hybrid DFT (HSE06) gives hafnium at an interstitial site near the junction of monoclinic-phase HfO₂(001) and amorphous SiO₂ (1.1 Å inside a-SiO₂ from interface 2, O coordination number 5 (q = +4) and 6 (q = -2)) (remark: one site in one model; a metastable level; includes a wider rearrangement of the stack; the defect moves or rebonds away from this site; this method missed its lab check; includes rebonding) a vertical level above valence band of monoclinic HfO2 (charge +3 to +2) of 4.35 eV, a relaxation energy after the vertical transition (charge +3 to +2) of 1.88 eV and a mass-weighted displacement ΔQ between the charge states (+3/+2) of 16.2 amu^½ Å.
ωB97M-V//ωB97X-D3(BJ) gives gaseous YCl2(OiPr) (name: dichloro(isopropoxo)yttrium) a O 2p share of the orbital emptied by vertical ionization of 60 %, a C 2p share of the orbital emptied by vertical ionization of 15 %, a H 1s share of the orbital emptied by vertical ionization of 11 %, a Cl 3p share of the orbital emptied by vertical ionization of 8 % and a root-mean-square radius of the orbital emptied by vertical ionization of 1.8 Å.
rev-vdW-DF2 gives Al(CH₃CH(CH₂)CH₃)/Al₃Sc(111) (Al/Sc-terminated) (remark: this method missed its lab check) a formation energy (against Al(s), CH4(g) and H2(g)) of 1.82 eV.
r2SCAN+rVV10 predicts that the reaction 1/2 Cl2(g) → Cl(surface) on initially clean cubic TaN(100) after adsorption of 1.3 Cl atoms per nm² (lateral cell area of 0.77 nm²) (remark: not checked against measurements; the starting surface has a lower form) has a mean reaction energy (from zero up to this coverage) of -3.16 eV.
r2SCAN ΔSCF gives interstitial Ti in monoclinic HfO2 (P21/c) (charge +4, atom: O with 1 Ti at 1.83 Å and 3 Hf at 2.22 to 2.26 Å, 1.8 Å from the defect) (remark: such values missed their lab check) a core-level O 1s binding-energy shift (relative to the same site in the perfect crystal) of 2.09 eV, a core-level O 1s binding-energy shift (relative to the mean over O's sites in the perfect crystal) of 1.85 eV, an initial-state part of the O 1s shift (relative to the same site in the perfect crystal) of 2.31 eV and a final-state (screening) part of the O 1s shift (relative to the same site in the perfect crystal) of -0.22 eV.
hybrid DFT (HSE06) gives wurtzite AlN co-doped with Be (16.7% of cation sites) and Ge (16.7% of cation sites) (fully relaxed, single Al₃₂Be₈Ge₈N₄₈ SQS) (remark: this method missed its lab check) a computed band gap (counting any defect levels) of 4.4 eV.
DFT (r2SCAN) gives H_i in amorphous InGaZnO₄ with a low mass density of 4.75 g/cm³ (charge -1, H coordinated by Ga at 1.57 Å and In at 2.28 Å, nearest-neighbour O of H at 2.45 Å) (remark: a learned potential made the glass; this method's wavenumbers just missed their lab check) a highest harmonic wavenumber of H of 1896 cm-1 and a Bader charge of H of -0.42 e.
rev-vdW-DF2//r2SCAN+rVV10 predicts that the reaction MoF6 → MoF5* + F* at a full inhibitor layer of acetylacetone (enol) (bound by Hacac → C5H7O2* + ½ H2; 3.4 per nm²), less one molecule per cell, on bare TiN(100) (1.78 nm² cell) (remark: not checked against measurements; other bonds change too) has a reaction energy (from the separated reactants to the adsorbed products) of -3.46 eV.
DFT (PBEsol) predicts that the band of the antisymmetric C-H stretch of CH3 bonded to N (the higher in wavenumber of 2 such; 2 modes per cell) at the reacting site after the step SiMe3(NMe2) → SiMe3* + NMe2* on clean Si(100)-p(2×2) with buckled dimers (lateral cell size 1.2 nm²) (remark: not checked against measurements; the product may have lower forms) has an infrared intensity (per cell, field normal to the surface) of 9.3 km/mol.
ωB97X-D3(BJ) gives gaseous Si(CF3)F2 (name: difluoro(trifluoromethyl)silicon) a Hirshfeld charge on the Si atom of 0.47 e, a Hirshfeld charge on the trifluoromethyl ligand of -0.11 e, a Hirshfeld charge on each lone F on the central Si of -0.18 e, a Hirshfeld spin population on the Si atom of 0.73, a Hirshfeld spin population on the trifluoromethyl ligand of 0.14 and a Hirshfeld spin population on each lone F on the central Si of 0.06.
DFT (PBEsol) gives Al replacing Si at the (011) twin boundary in NiSi with the MnP structure (one solute per 0.66 nm² of boundary area) (remark: not checked against measurements) a Rice-Wang change in the work of separation per solute atom (negative if embrittling) (solute at its most stable site on either fracture surface) of -0.06 eV.
CCSD(T)//PBE0-D3(BJ) gives the gas-phase reaction Rh(C5Me5)(chd) → Rh(C5Me5) + chd (chd: 1,3-cyclohexadiene) (remark: not checked against measurements) a bond dissociation enthalpy at 298 K of 375.0 kJ/mol.
HSE06 (relaxed in HSE06) + transition-state theory with r2SCAN prefactors gives oxygen vacancy in 2:1:2 amorphous In-Ga-Zn oxide (In:Ga:Zn cation ratio) (S3 (161-atom structural model)) (remark: a learned potential made the glass; not checked against measurements) a log10 of the defect's diffusivity in cm²/s (charge +2, at 100 °C) of -19.7, a log10 of the defect's diffusivity in cm²/s (charge +2, at 200 °C) of -15.9, a log10 of the defect's diffusivity in cm²/s (charge +2, at 300 °C) of -13.4 and a log10 of the defect's diffusivity in cm²/s (charge +2, at 400 °C) of -11.8.
rev-vdW-DF2 gives the N adatom on Ru(0001) (N coverage 10.5 atoms/nm² (6 per cell), most weakly bound adatom at its most stable site, the rest staying adsorbed) (remark: metastable, as a structure with two adatoms bonded lies lower) a vibrational frequency of N in the fixed host (lowest of three modes) of 518 cm⁻¹, a vibrational frequency of N in the fixed host (middle of three modes) of 521 cm⁻¹ and a vibrational frequency of N in the fixed host (highest of three modes) of 572 cm⁻¹.
B2GP-PLYP-D3(BJ)//ωB97X-D3(BJ) predicts that gaseous BCl2(SMe) (name: dichloro(methanethiolato)borane) (remark: not checked against measurements) has a vertical ionization energy of 9.87 eV, an adiabatic ionization energy of 9.52 eV, an adiabatic electron affinity of 0.10 eV and an anion vertical detachment energy of 1.57 eV.
a collision-limit estimate on r2SCAN-D4//PBE0-D3(BJ) gives the gas-phase reaction [MnI2]2 → 2 MnI2 (remark: not checked against measurements; a ground state's spin is unsure) a log10 of an upper bound on the high-pressure rate constant in s⁻¹ (200 °C) of 2.5, a log10 of an upper bound on the high-pressure rate constant in s⁻¹ (300 °C) of 5.3 and a log10 of an upper bound on the high-pressure rate constant in s⁻¹ (400 °C) of 7.2.